Calculated properties

## substitutional Hf on the Si site near the Si₃N₄ surface covered with SiO₂, distance to interface 2 = 1.3 Å, in a-SiO₂, nearest neighbors 1 × N, 3 × O
TASK results
remark: one site in one model; shallow levels aren't counted
charge state stable throughout the band gap of amorphous Si₃N₄: 0.00 e